Calculated properties

Compound, System, Method, Remark, log₁₀ of the forward rate constant kf (s⁻¹) at 200 °C, log₁₀ of the forward rate constant kf (s⁻¹) at 300 °C, log₁₀ of the forward rate constant kf (s⁻¹) at 400 °C
CH2C(C)CH* → CH2CC* + CH* on CN-precovered Ru(0001) (3.9 CN/nm²), 1.02 nm² surface supercell, harmonic transition-state theory on optB88-vdW//rev-vdW-DF2, the same calculation in rev-vdW-DF2 missed its lab check on clean surfaces' barriers, 6.5, 7.8, 8.7
reaction Rh(cod)(Cp)* → Rh(cod)* + (Cp)* on Rh(111) precovered with 5.1 H per nm², "1.57 nm² cell, cod: 1,5-cyclooctadiene", harmonic transition-state theory on RPBE//rev-vdW-DF2, "the path may rise further; only an estimate, as no saddle converged; may be too fast, as any rise to the separated fragments isn't counted; the reactant is unbound in this method, so this means little", 3.2, 4.8, 6.0